We ran PBEsol on neutral antisite Ti on the W sublattice (Ti_W) in WTi2 (P-3m1) (27-atom supercell) and found that its electronic density of states near the Fermi level (within about 0.4 eV) is 1.411 states/eV per atom.

We ran r2SCAN+SOC on Ga-site Al (Al_Ga) in GaRh2Sc4 (R-3m) (1-in-4 replacement) and found that its energy of substitution is 0.36 eV.

When the (100) facet of Al2Ga3P5 (C2) (thickness t = 17.2 Å) is calculated with LDA, the IP is 4.98 eV.

We ran HSE06 on a neutral Ga vacancy in In3Ga2N5 (Imm2) (30-atom cell, from the pure elements) and found that its energy of formation is 7.64 eV.

We ran SG4 on the (001) facet of InBa2O4 (I4/mmm) (thickness t = 6.6 Å) (remark: doubtful: it includes the strain energy of another functional's geometry) and found that its surface energy γ is 0.52 J/m².

When the (010) facet of HfTlSe2Cl (P2_1/m) (thickness t = 11.3 Å) is calculated with N12, the calculated minimum direct band gap is 1.684 eV.

We ran PBEsol on AgCu2Sn3 (R-3c) and found that its atomic volume is 19.7 A^3/atom.

When Bi8Pd3Pt (R-3) is calculated with r2SCAN, the cell parameter a is 9.547 angstrom, the lattice parameter c is 11.82 angstrom, the crystallographic density Dx is 11.68 g/cm3, the mean nearest-neighbour distance is 2.792 angstrom and the minimum distance between any two atoms is 2.790 angstrom.

When Co2CaSi2N (I4/mmm) is calculated with LDA, the electronic density of states near the Fermi level (within about 0.4 eV) is 0.480 states/eV per atom.

When the (100) facet of In3Rh2La2 (C2/m) (thickness t = 9.4 Å) is calculated with N12, the calculated bandgap is 0.00 eV.

We ran r2SCAN on a freestanding sheet of B2S2O9 and found that its E_vac − E_CBM is 2.27 eV.

When the (010) facet of In2RbCsO2 (Cm) (thickness t = 3.6 Å) is calculated with r2SCAN+D3(BJ)-ATM (remark: doubtful: the cells may differ in a second way, such as a distortion that only some of them made, so their differences needn't come from the stated change), the IP is 3.22 eV.